Computed values

ZrNb2Si2 [#127] was studied in HSE06 hybrid DFT, where its E_form equals -0.86 eV/atom.